Computed values

TiAl3-type TaPd3, Pd-site Pt (site 2 of 2), 1 of 27 replaced
functional: r2SCAN+SOC
remark: doubtful: it includes the strain energy of another functional's geometry
substitutional energy: -0.51 eV

BaPd6Si4 (P-6m2), Si-site Ga (8-fold site), 1 of 12 replaced
functional: PBEsol
substitutional energy: -0.04 eV